{"compound": "La₂PtPdP₂", "space_group": "P6̄m2, No. 187", "method": "SevenNet-l3i5 (machine-learned potential)", "E_f [eV atom⁻¹]": -1.4}
{"compound": "Co₅Al₄Pb", "space_group": "P4/mmm, No. 123", "method": "DFT-HSE06", "lowest Γ-point phonon frequency excluding acoustic modes (imaginary reported as negative) [1/cm]": -27.04}